First-principles data

Formula	Symmetry	Functional	Result
MnFe2	Immm	r2SCAN	field gradient Vzz (Mn) -0.99 ×10²¹ V/m²; field gradient's asymmetry (Mn) 0.80; quadrupole coupling size (Mn) 7.91 MHz; highest NQR line (Mn) 2.16 MHz; field gradient Vzz (Fe) 2.47 ×10²¹ V/m²; field gradient's asymmetry (Fe) 0.60
RuAsO4	I41md	r2SCAN	bulk over shear modulus 2.04; longitudinal sound speed 7.56 km/s; transverse sound speed 4.12 km/s; mean sound speed 4.59 km/s; Debye temperature 632 K; minimum lattice thermal conductivity 1.9 W/(m K)